Within DFT-r2SCAN, Ba5O4 (#87) is found to have a lattice parameter a of 8.862 angstrom, a cell length c of 5.572 angstrom, a density ρ of 5.697 g/cc, an average distance from each atom to its closest neighbor of 2.671 angstrom and a shortest interatomic distance d_min of 2.656 angstrom.
GaZn3Ag4Ba2 (#21) was studied in DFT (LDA), where its density of electronic states g(E) within roughly 0.4 eV on either side of the Fermi level equals 0.501 states/eV per atom.
Al2Nb2Ti (#127) was studied in DFT-HSE06, where its density of electronic states g(E) within roughly 0.4 eV on either side of the Fermi level equals 0.526 states/eV per atom.
The point defect Si_Ge in rock-salt ThGe (1 out of 16) was studied in MACE-MPA-0 (machine-learned potential), where its substitutional energy equals 0.31 eV.
Within SevenNet-0 (machine-learned potential), the point defect S_N (site 2 of 2) in MgCN2 (#62) (1 out of 16) is found to have a substitutional energy of 1.32 eV.
The point defect Br_S (site 3 of 4) in ZrHfS2Se2 (#156) (1 out of 12) was studied in r2SCAN+D3(BJ) (remark: doubtful: the moment doesn't fit the electron count, so bands are partly filled on this k-mesh), where its net spin magnetic moment per cell equals 0.616 μB and its largest local spin magnetic moment μ_spin equals 0.108 μB.
Within DFT-r2SCAN, Cu substituting for Ni in Mg2Ni3As (R-3m) (1 in 12) is found to have a substitutional energy of 0.46 eV.
LaAgSe2O8 (P-3m1) was studied in WC, where its volume per atom equals 16.3 A^3/atom.
Within DFT-HSE06, the MgBa2S2I2 (100) surface (#139) (12.4 Å thick) is found to have a calculated electronic band gap of 2.97 eV.
Within DFT (LDA), a 2D form of ZnYPS is found to have a CBM depth below vacuum of 5.37 eV.
The point defect Fe_Sc in Sc4C3 (#220) (1 out of 16) was studied in DFT-PBEsol (remark: doubtful), where its substitutional energy equals 2.12 eV.
The (010) surface of Ru4Ni (Immm) (7.4 Å film) was studied in DFT (LDA) (remark: doubtful: it includes the strain energy of another functional's geometry), where its surface energy σ equals 3.60 J/m².